crystal & system & theory & remark & result \\
\hline
amorphous indium gallium zinc oxide with an atomic ratio of In:Ga:Zn = 1:1:2 & O atom (neighbours Zn at 1.92 Å (which has 4 O), Zn at 1.95 Å (4 O), In at 2.02 Å (5 O)), non-defective cell, melt-quench realization 5, spectrum broadened by 1 eV, photon energies calibrated using the experimental ZnO peak & r2SCAN with a full core hole & not checked against measurements; a learned potential made the glass & O K-edge σ_abs at peak 1 of 4 0.68 Mb; X-ray absorption cross-section σ at the 2nd of 4 O K-edge peaks 0.67 Mb; σ_abs at the 3rd of 4 O K-edge peaks 0.74 Mb; photoabsorption cross-section σ at O K-edge peak 4 of 4 0.47 Mb \\
amorphous In-Ga-Zn oxide (In:Ga:Zn = 4:1:1) & O atom (neighbours In at 2.17 Å (which has 6 O), In at 2.19 Å (6 O), In at 2.35 Å (6 O), In at 2.40 Å (5 O); 3.86 Å from the defect) at an O vacancy (charge 0; the missing O was bonded to 4 In; nearest metals In at 1.8 Å, In at 2.0 Å, In at 2.4 Å, In at 2.7 Å and In at 3.6 Å), 1 eV broadening, energy scale calibrated to ZnO's measured peak & LAK with a full core hole on r2SCAN geometries & not checked against measurements; a learned potential made the glass; it may ionize in a larger cell & O K-edge σ_abs at peak 1 of 2 1.04 Mb; X-ray absorption cross-section σ at the 2nd of 2 O K-edge peaks 0.93 Mb \\
amorphous In-Ga-O with In:Ga = 2:1 & O atom (neighbours Ga at 1.89 Å (which has 5 O), Ga at 1.98 Å (5 O), In at 2.12 Å (5 O)), non-defective cell, melt-quench realization 6, spectrum broadened by 1 eV, photon energies calibrated using the experimental ZnO peak & r2SCAN with half a core hole & not checked against measurements; a learned potential made the glass & O K-edge σ_abs at peak 1 of 2 1.16 Mb; X-ray absorption cross-section σ at the 2nd of 2 O K-edge peaks 1.05 Mb \\
amorphous indium gallium zinc oxide with an atomic ratio of In:Ga:Zn = 1:3:6 & O atom (neighbours Ga at 1.84 Å (which has 4 O), Zn at 1.96 Å (4 O), In at 2.16 Å (5 O)), non-defective cell, melt-quench realization 7, spectrum broadened by 1 eV, photon energies calibrated using the experimental ZnO peak & LAK with a full core hole on r2SCAN geometries & not checked against measurements; a learned potential made the glass & O K-edge σ_abs at peak 1 of 2 1.10 Mb; X-ray absorption cross-section σ at the 2nd of 2 O K-edge peaks 0.93 Mb \\
amorphous indium gallium zinc oxide with an atomic ratio of In:Ga:Zn = 1:4:1 & O atom (of a hydroxyl; neighbours Ga at 1.97 Å (which has 5 O), Ga at 2.03 Å (5 O); H at 0.976 Å; 0.98 Å from the defect) at interstitial H (charge +1; as a hydroxyl; nearest metals Ga at 2.5 Å, Ga at 2.5 Å, Ga at 2.7 Å, Ga at 2.7 Å and Ga at 2.8 Å), spectral broadening 1 eV, measured ZnO peak used as the energy calibration standard & r2SCAN with a full core hole & not checked against measurements; a learned potential made the glass & O K-edge σ_abs at peak 1 of 2 1.66 Mb; X-ray absorption cross-section σ at the 2nd of 2 O K-edge peaks 0.78 Mb \\
amorphous indium gallium zinc oxide with an atomic ratio of In:Ga:Zn = 2:3:1 & O atom (neighbours Ga at 1.86 Å (which has 4 O), In at 2.05 Å (5 O), Ga at 2.23 Å (5 O)), non-defective cell, melt-quench realization 6, spectrum broadened by 1 eV, photon energies calibrated using the experimental ZnO peak & LAK with a full core hole on r2SCAN geometries & not checked against measurements; a learned potential made the glass & O K-edge σ_abs at peak 1 of 4 1.04 Mb; X-ray absorption cross-section σ at the 2nd of 4 O K-edge peaks 0.80 Mb; σ_abs at the 3rd of 4 O K-edge peaks 0.41 Mb; photoabsorption cross-section σ at O K-edge peak 4 of 4 0.37 Mb \\
amorphous Ga-Zn-O with Ga:Zn = 5:1 & O atom (neighbours Ga at 1.86 Å (which has 4 O), Ga at 1.86 Å (4 O), Ga at 1.97 Å (4 O); 2.4 Å from the defect) at an O vacancy (charge 0; the missing O was bonded to 3 Ga; nearest metals Ga at 1.4 Å, Ga at 1.6 Å, Ga at 2.0 Å, Ga at 2.8 Å and Zn at 3.1 Å), spectral broadening 1 eV, measured ZnO peak used as the energy calibration standard & r2SCAN with a full core hole & not checked against measurements; a learned potential made the glass & O K-edge σ_abs at peak 1 of 2 1.35 Mb; X-ray absorption cross-section σ at the 2nd of 2 O K-edge peaks 1.03 Mb \\
amorphous In-Zn-O with In:Zn = 5:1 & O atom (of a hydroxyl; neighbours In at 2.24 Å (which has 6 O), In at 2.27 Å (6 O), In at 2.33 Å (6 O); H at 1.007 Å; 1.01 Å from the defect) at interstitial H (charge +1; as a hydroxyl; nearest metals Zn at 2.2 Å, In at 2.5 Å, In at 2.5 Å, Zn at 2.7 Å and In at 2.8 Å), spectral broadening 1 eV, measured ZnO peak used as the energy calibration standard & r2SCAN with a full core hole & not checked against measurements; a learned potential made the glass & O K-edge σ_abs at peak 1 of 3 0.90 Mb; X-ray absorption cross-section σ at the 2nd of 3 O K-edge peaks 0.99 Mb; σ_abs at the 3rd of 3 O K-edge peaks 1.25 Mb \\
amorphous In-Zn-O with In:Zn = 1:3 & O atom (neighbours Zn at 1.92 Å (which has 4 O), Zn at 1.93 Å (4 O), In at 2.06 Å (5 O), Zn at 2.32 Å (4 O); 3.52 Å from the defect) at an O vacancy (charge +2; the missing O was bonded to 2 In and 1 Zn; nearest metals In at 2.4 Å, In at 2.4 Å, Zn at 2.7 Å, Zn at 3.0 Å and Zn at 3.4 Å), spectral broadening 1 eV, measured ZnO peak used as the energy calibration standard & r2SCAN with half a core hole & not checked against measurements; a learned potential made the glass & O K-edge σ_abs at peak 1 of 3 0.98 Mb; X-ray absorption cross-section σ at the 2nd of 3 O K-edge peaks 1.05 Mb; σ_abs at the 3rd of 3 O K-edge peaks 0.74 Mb \\
amorphous In-Ga-O with In:Ga = 1:5 & O atom (neighbours Ga at 1.91 Å (which has 5 O), In at 2.12 Å (6 O), In at 2.13 Å (5 O); 2.78 Å from the defect) at an O vacancy (charge 0; the missing O was bonded to 1 In and 2 Ga; nearest metals In at 1.5 Å, Ga at 1.8 Å, Ga at 2.5 Å, Ga at 3.4 Å and Ga at 3.7 Å), spectral broadening 1 eV, measured ZnO peak used as the energy calibration standard & r2SCAN with a full core hole & not checked against measurements; a learned potential made the glass & O K-edge σ_abs at peak 1 of 4 1.15 Mb; X-ray absorption cross-section σ at the 2nd of 4 O K-edge peaks 0.81 Mb; σ_abs at the 3rd of 4 O K-edge peaks 0.66 Mb; photoabsorption cross-section σ at O K-edge peak 4 of 4 0.55 Mb \\
amorphous indium gallium zinc oxide with an atomic ratio of In:Ga:Zn = 2:1:1 & mean spectrum of 8 random O atoms, non-defective cell, melt-quench realization 5, spectrum broadened by 1 eV, photon energies calibrated using the experimental ZnO peak & r2SCAN with half a core hole & not checked against measurements; a learned potential made the glass & O K-edge σ_abs at peak 1 of 2 0.94 Mb; X-ray absorption cross-section σ at the 2nd of 2 O K-edge peaks 0.99 Mb \\
amorphous InGaZnO4 cooled from the melt at 3 K/ps & O atom (neighbours Ga at 1.89 Å (which has 5 O), Zn at 2.11 Å (5 O), In at 2.13 Å (6 O), In at 2.25 Å (6 O)), non-defective cell, melt-quench realization 8, spectrum broadened by 1 eV, photon energies calibrated using the experimental ZnO peak & r2SCAN with half a core hole & not checked against measurements; a learned potential made the glass & O K-edge σ_abs at peak 1 of 3 1.23 Mb; X-ray absorption cross-section σ at the 2nd of 3 O K-edge peaks 0.93 Mb; σ_abs at the 3rd of 3 O K-edge peaks 0.76 Mb \\
amorphous indium gallium zinc oxide with an atomic ratio of In:Ga:Zn = 4:2:3 & O atom (of a hydroxyl; neighbours In at 2.13 Å (which has 5 O), Zn at 2.16 Å (4 O), In at 2.22 Å (5 O); H at 0.976 Å; 0.98 Å from the defect) at interstitial H (charge +1; as a hydroxyl; nearest metals In at 2.6 Å, In at 2.7 Å, Zn at 2.9 Å, In at 3.2 Å and In at 3.3 Å), spectral broadening 1 eV, measured ZnO peak used as the energy calibration standard & LAK with a full core hole on r2SCAN geometries & not checked against measurements; a learned potential made the glass & O K-edge σ_abs at peak 1 of 3 1.15 Mb; X-ray absorption cross-section σ at the 2nd of 3 O K-edge peaks 1.16 Mb; σ_abs at the 3rd of 3 O K-edge peaks 0.53 Mb \\
amorphous In-Ga-O with In:Ga = 3:1 & O atom (neighbours Ga at 1.87 Å (which has 4 O), Ga at 1.94 Å (3 O), In at 2.21 Å (6 O); 3.27 Å from the defect) at an O vacancy (charge 0; the missing O was bonded to 2 In and 2 Ga; nearest metals Ga at 1.5 Å, Ga at 1.7 Å, In at 2.5 Å, In at 2.7 Å and In at 3.6 Å), spectral broadening 1 eV, measured ZnO peak used as the energy calibration standard & r2SCAN with a full core hole & not checked against measurements; a learned potential made the glass & O K-edge σ_abs at peak 1 of 4 1.16 Mb; X-ray absorption cross-section σ at the 2nd of 4 O K-edge peaks 0.82 Mb; σ_abs at the 3rd of 4 O K-edge peaks 0.62 Mb; photoabsorption cross-section σ at O K-edge peak 4 of 4 0.41 Mb \\
amorphous Ga-Zn oxide (Ga:Zn = 2:1) & O atom (neighbours Ga at 1.86 Å (which has 4 O), Zn at 2.03 Å (4 O), Zn at 2.05 Å (4 O), Zn at 2.11 Å (5 O)), defect-free, quenched sample 5, 1 eV broadening, energy scale calibrated to ZnO's measured peak & r2SCAN with a full core hole & not checked against measurements; a learned potential made the glass & O K-edge σ_abs at peak 1 of 3 1.25 Mb; X-ray absorption cross-section σ at the 2nd of 3 O K-edge peaks 0.71 Mb; σ_abs at the 3rd of 3 O K-edge peaks 0.51 Mb \\
amorphous Ga2O3 & O atom (neighbours Ga at 1.84 Å (which has 4 O), Ga at 1.89 Å (4 O), Ga at 1.93 Å (4 O)), non-defective cell, melt-quench realization 7, spectrum broadened by 1 eV, photon energies calibrated using the experimental ZnO peak & r2SCAN with a full core hole & not checked against measurements; a learned potential made the glass & O K-edge σ_abs at peak 1 of 2 1.07 Mb; X-ray absorption cross-section σ at the 2nd of 2 O K-edge peaks 1.08 Mb \\
amorphous In-Ga-O with In:Ga = 1:1 & O atom (neighbours Ga at 1.83 Å (which has 4 O), In at 2.03 Å (5 O), In at 2.24 Å (6 O)), non-defective cell, melt-quench realization 5, spectrum broadened by 1 eV, photon energies calibrated using the experimental ZnO peak & r2SCAN with a full core hole & not checked against measurements; a learned potential made the glass & O K-edge σ_abs at peak 1 of 2 1.11 Mb; X-ray absorption cross-section σ at the 2nd of 2 O K-edge peaks 0.45 Mb \\
amorphous In-Ga-Zn oxide (In:Ga:Zn = 10:1:1) & O atom (neighbours In at 2.05 Å (which has 5 O), In at 2.10 Å (5 O), In at 2.11 Å (6 O)), defect-free, quenched sample 5, 1 eV broadening, energy scale calibrated to ZnO's measured peak & r2SCAN with a full core hole & not checked against measurements; a learned potential made the glass & O K-edge σ_abs at peak 1 of 3 0.88 Mb; X-ray absorption cross-section σ at the 2nd of 3 O K-edge peaks 0.76 Mb; σ_abs at the 3rd of 3 O K-edge peaks 0.59 Mb \\
amorphous indium gallium zinc oxide with an atomic ratio of In:Ga:Zn = 2:1:3 & O atom (neighbours Zn at 1.93 Å (which has 4 O), Zn at 1.95 Å (5 O), In at 2.05 Å (5 O)), non-defective cell, melt-quench realization 4, spectrum broadened by 1 eV, photon energies calibrated using the experimental ZnO peak & r2SCAN with a full core hole & not checked against measurements; a learned potential made the glass & O K-edge σ_abs at peak 1 of 3 1.02 Mb; X-ray absorption cross-section σ at the 2nd of 3 O K-edge peaks 0.94 Mb; σ_abs at the 3rd of 3 O K-edge peaks 0.50 Mb \\
amorphous Ga-Zn oxide (Ga:Zn = 1:2) & O atom (neighbours Ga at 1.83 Å (which has 4 O), Ga at 1.87 Å (4 O), Zn at 2.03 Å (4 O)), defect-free, quenched sample 6, 1 eV broadening, energy scale calibrated to ZnO's measured peak & LAK with a full core hole on r2SCAN geometries & not checked against measurements; a learned potential made the glass & O K-edge σ_abs at peak 1 of 2 1.36 Mb; X-ray absorption cross-section σ at the 2nd of 2 O K-edge peaks 0.41 Mb \\
amorphous In-Ga oxide (In:Ga = 1:2) & O atom (of a hydroxyl; neighbours Ga at 1.86 Å (which has 4 O), Ga at 1.88 Å (5 O); H at 0.994 Å; 0.99 Å from the defect) at interstitial H (charge +1; as a hydroxyl; nearest metals Ga at 2.5 Å, Ga at 2.6 Å, Ga at 2.8 Å, Ga at 2.9 Å and In at 3.1 Å), 1 eV broadening, energy scale calibrated to ZnO's measured peak & r2SCAN with half a core hole & not checked against measurements; a learned potential made the glass; includes a lasting rearrangement of the glass & O K-edge σ_abs at peak 1 of 3 1.07 Mb; X-ray absorption cross-section σ at the 2nd of 3 O K-edge peaks 0.96 Mb; σ_abs at the 3rd of 3 O K-edge peaks 1.08 Mb \\
amorphous indium gallium zinc oxide with an atomic ratio of In:Ga:Zn = 3:2:1 & O atom (neighbours Ga at 1.82 Å (which has 4 O), Ga at 1.93 Å (4 O), In at 2.08 Å (5 O); 2.7 Å from the defect) at an O vacancy (charge +2; the missing O was bonded to 2 In and 1 Ga; nearest metals In at 2.0 Å, In at 2.4 Å, Ga at 2.6 Å, Ga at 3.0 Å and Ga at 3.4 Å), spectral broadening 1 eV, measured ZnO peak used as the energy calibration standard & r2SCAN with half a core hole & not checked against measurements; a learned potential made the glass & O K-edge σ_abs at peak 1 of 2 1.07 Mb; X-ray absorption cross-section σ at the 2nd of 2 O K-edge peaks 1.25 Mb \\
amorphous Ga-Zn oxide (Ga:Zn = 1:5) & O atom (neighbours Zn at 1.93 Å (which has 4 O), Zn at 1.96 Å (4 O), Zn at 2.06 Å (5 O), Zn at 2.07 Å (5 O)), defect-free, quenched sample 2, 1 eV broadening, energy scale calibrated to ZnO's measured peak & r2SCAN with half a core hole & not checked against measurements; a learned potential made the glass & O K-edge σ_abs at peak 1 of 3 0.81 Mb; X-ray absorption cross-section σ at the 2nd of 3 O K-edge peaks 0.97 Mb; σ_abs at the 3rd of 3 O K-edge peaks 0.87 Mb \\
amorphous indium gallium zinc oxide with an atomic ratio of In:Ga:Zn = 3:1:1 & O atom (neighbours Ga at 1.85 Å (which has 4 O), In at 2.07 Å (6 O), In at 2.14 Å (6 O)), non-defective cell, melt-quench realization 5, spectrum broadened by 1 eV, photon energies calibrated using the experimental ZnO peak & r2SCAN with a full core hole & not checked against measurements; a learned potential made the glass & O K-edge σ_abs at peak 1 of 2 1.39 Mb; X-ray absorption cross-section σ at the 2nd of 2 O K-edge peaks 0.85 Mb \\